First-principles data

r²SCAN+rVV10 predicts that RbBa2PuBr8 (space group Pmmm) has an electron mass (along a) of 17 m_e.
r²SCAN gives LaRhO3 (lanthanum rhodium oxide) (space group Pnma, no. 62) an electron mass (along c) of 1.5 m_e, an electron mass (along a) of 1.6 m_e and an electron mass (along b) of 9.3 m_e.